| Formula | Space group | Case | Functional | Remark | Result |
|---|---|---|---|---|---|
| SrZrGeO₅ | C2/c | - | DFT (r2SCAN) | - | volume 14.2 Å³ per atom |
| BiSb₇Te₁₂ | C2/m | - | r2SCAN+rVV10 | - | shear modulus 20 GPa; Young's modulus 49 GPa |
| Y6BeSe5 | C2/m | - | DFT (r2SCAN) | - | plasma energy in r2SCAN 3.45 eV; resistivity at 300 K of a square wire 8 nm wide in r2SCAN 57.7 μΩ cm; phonon-limited resistivity at 77 K by Ziman's formula 4.89 μΩ cm; Drude lifetime of the electrons at 300 K in r2SCAN 13.4 fs; rise of the phonon-limited resistivity with temperature at 300 K in r2SCAN 0.371 % per K; ratio of the highest to the lowest resistivity by direction in r2SCAN 1.10 |
| kesterite-type Ag₂ZnGeS₄ | - | temperature: 300 | Boltzmann equation in PET-OMAD, on a structure that the potential relaxed and DFT didn't | - | mean lattice thermal conductivity at 300 K by the Boltzmann equation in a learned potential 1.22 W/(m K); lattice thermal conductivity in its best direction at 300 K by the Boltzmann equation in a learned potential 1.29 W/(m K); lattice thermal conductivity in its worst direction at 300 K by the Boltzmann equation in a learned potential 1.19 W/(m K); ratio of the best direction's lattice thermal conductivity to the worst's at 300 K by the Boltzmann equation in a learned potential 1.08; mean lattice thermal conductivity with one isotope of each element at 300 K by the Boltzmann equation in a learned potential 1.23 W/(m K); mean width of the phonons, as a share of their frequency, at 300 K by the Boltzmann equation in a learned potential 3.12 % |
| lead hexaselenohypodiphosphate | P2₁/c | - | AMSET without the carriers' screening of phonons (r2SCAN's bands fitted to HSE06's, with spin-orbit coupling) | - | share of polar phonons in the pure crystal's scattering of holes at 900 K 97 %; ratio of the best axis's peak power factor with holes at 900 K by AMSET to the worst axis's at that doping 1.5; peak power factor with holes at 900 K by AMSET along the best axis 3.3 μW/(cm K²); conductivity with 10¹⁹ holes per cm³ at 900 K by AMSET 1 S/cm; mobility with 10¹⁹ holes per cm³ at 900 K by AMSET 1 cm²/(V s) |
| BaCa₂MgSi₂O₈ | P3̄ | - | ensemble Monte Carlo (on r2SCAN's valleys corrected by HSE06) | - | mean velocity of electrons over their first 50 nm at 300 kV/cm 1.07 10⁷ cm/s; drift velocity of electrons at 300 kV/cm 1.09 10⁷ cm/s |
| Ni2O3 | R-3c | - | r2SCAN, for the best-conducting or the mean polarisation | above a zero of ε1 at 1.50 eV that is too damped to count | energy of the lowest plasmon for the best-conducting or the mean polarisation 8.09 eV |
| Hf₂(CN₂)N₂ | P3̄m1 | - | DFT (r2SCAN) | - | shear modulus 32 GPa; Young's modulus 89 GPa |
| orthorhombic distrontium silicide | - | temperature: 900, carriers: electrons, doping: 19 | DFT (r2SCAN) | - | longitudinal modulus, as AMSET was given it 56 GPa |
| Tl₂SnO₃ | Pnma | - | r2SCANh, of the electrons alone, at long wavelengths | - | birefringence 0.355; refractive index 2.473 |
| ZnAlON | Pca2₁ | - | HSEsol | - | magnetic moment 0.00 μB per atom |
| manganese(II) iodate | P2₁ | - | r2SCAN+U | - | calculated band gap 2.69 eV |
| Cd2BeTe3 | Cmc21 | (010) surface | DFT (r2SCAN) | - | surface energy 0.27 J/m² |
| LiHfON | I4₁md | temperature: 300, grain: 20 | Boltzmann equation in r2SCAN | - | mean lattice thermal conductivity at 300 K by the Boltzmann equation in r2SCAN 10.56 W/(m K); lattice thermal conductivity in its worst direction at 300 K by the Boltzmann equation in r2SCAN 9.48 W/(m K); ratio of the best direction's lattice thermal conductivity to the worst's at 300 K by the Boltzmann equation in r2SCAN 1.17; mean width of the phonons, as a share of their frequency, at 300 K by the Boltzmann equation in r2SCAN 3.56 %; share of the lattice thermal conductivity that is tunnelling between modes at 300 K by the Boltzmann equation in r2SCAN 2.80 %; mean lattice thermal conductivity in r2SCAN at 300 K in grains of 20 nm 2.54 W/(m K) |
| BaCa₂Si₃O₉ | P1̄ | - | DD-r2SCANH with spin-orbit coupling | - | excess of the least direct gap over the band gap by DD-r2SCANH 0.00 eV |
| TlY3O6 | R-3 | - | DFT (r2SCAN) | - | magnetic moment 0.00 μB per atom |
| CaMgS₂ | R3̄m | - | DFT (r2SCAN) | - | shear modulus 45 GPa; Young's modulus 112 GPa |
| Al₂TeS₂ | I4₁md | - | r2SCAN+rVV10 | - | calculated band gap 3.08 eV |
| Nb₄MoMn | P4/mmm | (101) surface plane, no spin | DFT (r2SCAN) | - | work function 3.52 eV |
| HfPtSn | F-43m | - | r2SCAN+rVV10 | - | shear modulus 75 GPa; Young's modulus 194 GPa |
| Bi₆FeNb₃O₁₈ | P1 | - | DFT (r2SCAN) | - | volume 13.7 Å³ per atom |
| Ti2Si2O7 | C2/m | - | DFT (r2SCAN) | - | density 3.61 g/cm³; energy above competing phases 39 meV/atom; cohesive energy 6.56 eV/atom |
| Ba₃Au₂O | Cmcm | - | r2SCAN+rVV10 | - | least plasma energy over polarisations 1.24 eV; ratio of the second-greatest to the greatest of the three principal plasma energies 0.93; share of sunlight that a flat surface absorbs 56 %; transmittance of daylight through a film 10 nm thick 79 %; plasmonic quality −ε1/ε2 at 633 nm 0.58; reflectance at 633 nm 36 % |
| silver ditungstate | P1̄ | - | DD-r2SCANH with spin-orbit coupling | - | calculated band gap 3.42 eV |